formula  space group  system  functional  remark  phonon thermal conductivity at room temperature with the defect's mass mismatch but unchanged force constants [W/m·K]
4H-SiC  P63mc  Sb on C's site, 4H polytype, hexagonal (h) C site, charge +1, no free-carrier scattering, 1e20 defects/cm³, averaged over directions  r²SCAN + T-matrix and Boltzmann transport  this method missed its lab check on dopants that give free carriers  156